{"formula": "amorphous InGaZnO4 with a low mass density of 4.75 g cm⁻³", "case": "O atom (bonded to 1 In, 1 Ga and 2 Zn; 3.30 Å from the defect) at an O vacancy (charge +2; the missing O was bonded to 1 In and 2 Ga; nearest metals In at 2.5 Å, Ga at 2.6 Å, Ga at 2.8 Å, Zn at 3.3 Å and Zn at 3.3 Å)", "xc": "r2SCAN", "remark": "such values missed their lab check; a learned potential made the glass; the sign means little, as η is near 1", "C_Q (e²qQ/h) of ¹⁷O [MHz]": -2.42, "η (EFG)": 0.92}